Calculated properties

Compound  System  Theory  Remark  q(EF = E_VBM), Si [e]  Most stable charge state for a Fermi level at the Si conduction-band edge [e]
Si vacancy near the interface of nitrided SiO2 on Si(110)  2.7 Å deep on the Si side of interface 1, 4 Si bonds at the site  HISS  one site in one model; shallow levels aren't counted; a nearby site is lower; a lower state of another sort isn't counted; the defect moves or rebonds away from this site; includes a wider rearrangement of the stack; its rebonding leaves an atom further out short of a bond  1  0.00
O vacancy with added N near the interface of La-doped HfO2/SiO2 on Si(001)  0.2 Å into amorphous HfO2 from interface 2 = first SiO2/HfO2 boundary  HISS  one site in one model; shallow levels aren't counted  0.00  -1
complex of hydrogen with silicon-site platinum close to where Si3N4 meets (001)-oriented Si  3.9 Å from interface 1 on the Si side  HSE06  one site in one model; shallow levels aren't counted  1  -1
O interstitial close to the Si(001)/Si4O5N2 interface  2.7 Å into amorphous Si4O5N2 from interface 1, bonded to 1 N + 1 Si at charge 0 and to 2 Si at charge -2  HSE06  one site in one model; shallow levels aren't counted  0.00  -2